Calculated properties

| Formula | Symmetry | Case | Theory | Remark | Result |
|---|---|---|---|---|---|
| pristine tungsten (110) substrate | - | S atom (in CH3S; bonded to C, and to 3 W of the surface) of reacted MeSH (split into CH3S (on W) and H (on W)), coverage 0.88 per nm² | PBEsol ΔSCF on r²SCAN+rVV10 geometries | not checked against measurements; other products may be lower | core-level S 2p3/2 binding-energy shift (relative to S bonded to H and C in gaseous MeSH, after adding the adsorbate-free surface's work function) -1.46 eV |
| solution-phase reaction H2O + GeH(GeH3)3 → GeH4 + GeH(OH)(GeH3)2 (solvent: water) | - | undissociated molecules at 1 mol/L in pure water, no explicit solvent | DLPNO-CCSD(T)/CBS//B3LYP-D4 plus ωB97M-V/SMD solvation | checked against only a few measurements | change in Gibbs energy on reaction at 25 °C 21.9 kJ/mol |
| Si(100)-(2×1):H,NH2 (one of each per dimer, NH2 at the same end of every dimer in a row) | - | band of the bend of NH bonded to Hf and Si (mixed with the wag of NH2 bonded to Si; the lower in wavenumber of 2 such; one mode per cell) at the reacting site after the step N-H* + HfCl4 → N-HfCl3* + HCl, 1.2 nm² cell | rev-vdW-DF2 | the product may have lower forms | harmonic vibrational wavenumber ν̃ 454 cm-1 |
| scandium-doped Hf0.5Zr0.5O2, monoclinic P21/c polymorph, 12.5% cation-site substitution, 3.12% of O sites vacant as compensation | - | clamped to the polar phase's (111) plane at +2% biaxial strain, in its own lowest orientation, one quasi-random Hf14Zr14Sc4O62 cell | PBEsol | not checked against measurements | direction-averaged clamped-strain static permittivity 20.1; zero-frequency out-of-plane permittivity, strain-clamped, with long axis roughly 55° and twofold axis roughly 55° from the film normal and the normal in the obtuse monoclinic angle 21.1; one third of the trace of the optical dielectric tensor 5.18; minimum principal static dielectric constant (clamped, constant strain) 17.3; median principal value of the static relative permittivity tensor, constant strain 21.4; maximum principal value of the clamped static dielectric tensor (constant strain) 21.6 |
| a-HfO2 with an OH site density of 6.7 sites/nm² | - | reaction [C4H9O3P]H* + HfCl4 → [C4H9O3P]HfCl3* + HCl at a full inhibitor layer of butylphosphonic acid (bound by BuPO3H2 + OH* → PC4H10O3* + H2O; 3.3 per nm²), less one molecule per cell,, 1.19 nm² cell | rev-vdW-DF2//r²SCAN+rVV10 | not checked against measurements; one patch of a glass that a learned potential made; the reference layer relaxed to a lower form | apparent barrier (transition state vs. separated reactants) -0.62 eV; surface reaction barrier starting from the adsorbed state 0.89 eV; energy change of reaction from isolated reactants to adsorbed products -0.87 eV; overall reaction energy, separated reactants to separated products -0.75 eV |
| gas-phase reaction [WO2Cl2]2 → 2 WO2Cl2 | - | - | a collision-limit estimate on ωB97M-V//PBE0-D3(BJ) | not checked against measurements; at the collision or kT/h limit | common logarithm of an upper bound on the high-pressure-limit rate constant in s⁻¹ at 200 °C 13.0 |
| zinc-blende SiGe | F-43m | B on Ge's site next to a vacancy of Si, an ordered alloy, charge 0, spin 1/2, about Cs symmetry, nucleus: Si with 4 Ge at 2.40 to 2.41 Å, 2.4 Å from the atom with the most spin, mean of 2 alike | DD-PBE0 on HSE06 geometries | the isotropic part lacks core polarization | isotropic hyperfine constant a(²⁹Si) -8.27 MHz; A_dip(²⁹Si) (A∥ = A_iso + 2A_dip) -4.07 MHz |
| gaseous SiH(NHtBu)2 | - | name: bis(tert-butylamido)hydridosilicon | ωB97M-V//ωB97X-D3(BJ) | - | Si(3p) character of the hole left by vertical ionisation 50 %; N(2p) character of the hole left by vertical ionisation 22 %; Si(3s) character of the hole left by vertical ionisation 13 %; H(1s) character of the hole left by vertical ionisation 6 %; C(2p) character of the hole left by vertical ionisation 4 %; root-mean-square (RMS) radius of the orbital from which the electron is removed in vertical ionization 1.8 Å |
| pristine TiN(100) | - | reaction [C6H6N]* + Mo(PhEt)2 → [C6H6N]Mo(PhEt)* + PhEt (Mo(PhEt)2 = bis(ethylbenzene)molybdenum) at a full inhibitor layer of aniline (bound by aniline → C6H6N* + ½ H2; 4.5 per nm²), 1.78 nm² cell | optB88-vdW//r²SCAN+rVV10 | not checked against measurements; from a constrained structure, not a true saddle | surface reaction barrier starting from the adsorbed state 6.25 eV |
| amorphous multicomponent oxide with In, Ga and Zn cations in a mole ratio of 2:1:2 | - | O atom (neighbours Ga at 1.90 Å (which has 4 O), Zn at 1.99 Å (4 O), In at 2.23 Å (6 O), In at 2.27 Å (5 O)), defect-free, quenched sample 4, rearranged to a lower form, 1 eV broadening, energy scale calibrated to ZnO's measured peak | r²SCAN with half a core hole | not checked against measurements; a learned potential made the glass | absolute height of the 1st of 2 peaks in the oxygen K-edge absorption spectrum 0.91 Mb; O K-edge XAS intensity at the top of peak 2 of 2 (as a cross section) 1.42 Mb |
| the reaction SiH3CH3* → CH3* + SiH3* on Sc/Si-terminated ScSi(010) (axes c < a < b) | - | - | harmonic transition-state theory on RPBE//rev-vdW-DF2 | the program warned about an electronic state | log10 of the reverse rate constant in s⁻¹ at 300 °C, per site at unit coverages 7.2 |
| D022 VNi3 | I4/mmm | r2SCAN structure | PBEsol + Boltzmann transport with a constant mean free path | the same calculation in r2SCAN missed its lab check; a component's sign depends on the scattering that is assumed | ordinary low-field Hall coefficient RH for B ∥ a at 295 K (negative for electrons) 0.802 ×10⁻¹⁰ m³/C; normal Hall coefficient at 295 K in a weak magnetic field parallel to c (negative for n-type conduction) -0.346 ×10⁻¹⁰ m³/C; ordinary Hall coefficient R0 in the weak-field limit at 295 K, averaged over directions (negative for electron-like carriers) 0.420 ×10⁻¹⁰ m³/C |
| amorphous In-Zn-O with In:Zn = 1:1 | - | Zn atom (bonded to 4 O; 3.50 Å from the defect) at interstitial H (charge -1; as a hydroxyl; nearest metals Zn at 2.7 Å, In at 2.7 Å, In at 2.8 Å, Zn at 2.8 Å and In at 3.0 Å) | HSE06 on r²SCAN geometries | such values missed their lab check; a learned potential made the glass; it may ionize in a larger cell; metals trap two of the electrons, and in HSE06 such forms are almost never as stable as charge +1; includes a lasting rearrangement of the glass; the sign means little, as η is near 1 | ⁶⁷Zn NQCC (C_Q) 22.5 MHz |
| CH3CHO(a) → CH2CHO(a) + H(a) on the Mo(110) facet | - | - | rev-vdW-DF2 | this method missed its lab check | barrier height from the adsorbed reactant to the transition state 0.31 eV; energy of the activated complex relative to the reactant in the gas phase -1.82 eV |
| rhombohedral BaTiO3 | - | Cu_i | HSE06 | a further charge may be stable; a lower state may be missing; this method missed its lab check | maximum stable charge state 3 e; lowest stable defect charge state 0.00 e |
| amorphous gallium zinc oxide (Ga:Zn = 1:5 in atomic ratio) with interstitial hydrogen | - | 150-atom sample no. 2 | DD-PBE0 | a learned potential made the glass; the activation energy is too high, to judge by measurements | effective long-range hopping barrier with the deepest site as energy zero, charge +1 1.39 eV |
| low-density amorphous structure of InGaZnO4 at 5.24 grams per cubic centimetre | - | O atom (bonded to 2 In and 1 Ga at 1.89 to 2.40 Å), defect-free, quenched sample 1 | LAK on r²SCAN geometries | such values missed their lab check; a learned potential made the glass | ¹⁷O QCC (C_Q) -2.84 MHz |
| parallel bilayer of HfS2 on H-MoTe2 in AbA BcA stacking | - | sites lettered from the bottom, anions in capitals, strained to a common lattice | r²SCAN+rVV10 | not checked against measurements; rough, as the gap is nearly or fully closed | vertical separation between the closest atomic planes of neighboring layers 3.277 Å; electrostatic potential jump from the vacuum below to the vacuum above -110.6 mV; rigid-layer shear (C) mode frequency 15.3 cm-1; wavenumber of the rigid-layer breathing mode 28.5 cm-1; interlayer electron transfer (bottom to top) 3.78 ×10¹² cm⁻² |
| amorphous multicomponent oxide with In, Ga and Zn cations in a mole ratio of 1:1:2 | - | O atom (of a hydroxyl; neighbours Zn at 2.03 Å (which has 4 O), Zn at 2.11 Å (5 O), In at 2.18 Å (6 O); H at 0.983 Å; 0.98 Å from the defect) at interstitial H (charge +1; as a hydroxyl; nearest metals In at 2.5 Å, Zn at 2.5 Å, Zn at 2.5 Å, Ga at 2.9 Å and In at 3.2 Å) | r²SCAN | such values missed their lab check; a learned potential made the glass | ¹⁷O QCC (C_Q) -5.42 MHz; asymmetry parameter η of the electric field gradient tensor 0.35 |
| samarium-doped HfO2, monoclinic P21/c polymorph, 12.5% cation-site substitution, 3.12% of O sites vacant as compensation | - | stress-free, one quasi-random Hf28Sm4O62 cell | HSE06 on r²SCAN+rVV10 geometries | not checked against measurements; 4f levels left out | HOMO energy relative to the polar Pca2_1 phase, anion-aligned 0.00 eV; conduction-band offset relative to the polar Pca21 phase (anion-aligned) -0.04 eV |
| O interstitial near the SiO2/Si3N4 interface | - | 5.5 Å into the amorphous SiO2 from interface 1, bonded to 2 Si at charge 0, bonded to 2 Si at charge -2, Fermi level at the VBM of amorphous Si3N4, against O2 molecules | HISS | one site in one model; not converged with the cell's size; its depth differs with its charge; not checked against measurements | formation energy for a defect charge of -2 5.39 eV |
| amorphous multicomponent oxide with In, Ga and Zn cations in a mole ratio of 5:1:6 | - | O atom (neighbours Zn at 2.00 Å (which has 4 O), In at 2.11 Å (5 O), In at 2.17 Å (5 O), In at 2.26 Å (4 O); 2.55 Å from the defect) at an O vacancy holding one H (charge 0; as H on metal; the missing O was bonded to 2 In and 2 Zn; nearest metals In at 1.8 Å, In at 2.0 Å, In at 2.5 Å, Zn at 2.5 Å and Zn at 2.8 Å) | HSE06 on r²SCAN geometries | not checked against measurements; a learned potential made the glass; it may ionize in a larger cell; this form is never the stable one in HSE06 | Fermi contact coupling A_iso of ¹⁷O -43.2 MHz; smallest-magnitude principal component of the oxygen-17 hyperfine interaction -34.4 MHz; ¹⁷O hyperfine tensor eigenvalue of second-largest magnitude -34.8 MHz; largest-magnitude ¹⁷O A-tensor principal component -60.3 MHz |
| BCl* dissociation to B* and Cl* on the Ni(111) surface | - | - | r²SCAN+rVV10//rev-vdW-DF2 | not checked against measurements | ΔE_rxn (species adsorbed separately) 0.20 eV |
| gaseous HfCl3(OSiMe3) | - | name: trichloro(trimethylsiloxo)hafnium | PBE0-D3(BJ)//ωB97X-D3(BJ) | not checked against measurements | vertical ionization energy 10.23 eV; adiabatic ionization energy (AIE) 9.44 eV; EA_ad 0.66 eV; anion VDE 2.16 eV |